Computed values

In the lab, Pd (Fm-3m) shows a plasma energy of 6.5 eV (crystalline, Drude range up to 0.16 eV, damping 0.16 eV, optical). According to DFT-PBE, Pd [Fm-3m] has an orientationally averaged unscreened plasma frequency of 7.039 eV and a mean ρ0 × λ over crystal directions of 4.339 10⁻¹⁶ Ω m².